{"compound": "P63mc CdS(10-10) on Pm-3m Na3OCl(110), fit 2", "method": "r²SCAN+rVV10 with HSE06 band edges", "valence-band edge of CdS above that of Na3OCl [eV]": -0.193, "conduction-band edge of CdS above that of Na3OCl [eV]": -1.66}
{"compound": "R3m RbIO3(11-20) on Fd-3m Si(110), fit 2", "method": "r²SCAN+rVV10 with HSE06 band edges", "valence-band edge of RbIO3 above that of Si [eV]": -2.21, "conduction-band edge of RbIO3 above that of Si [eV]": 0.266}
{"compound": "film of orthorhombic GeAsSe (001) on orthorhombic BiVO4 (010)", "method": "r²SCAN+rVV10 with HSE06 band edges", "valence-band edge of GeAsSe above that of BiVO4 [eV]": 1.69, "conduction-band edge of GeAsSe above that of BiVO4 [eV]": 0.418}
{"compound": "I41/a SrMoO4(001) on Pbca PdS2(001)", "method": "r²SCAN+rVV10 with HSE06 band edges", "valence-band edge of SrMoO4 above that of PdS2 [eV]": -2.88, "conduction-band edge of SrMoO4 above that of PdS2 [eV]": 1.40}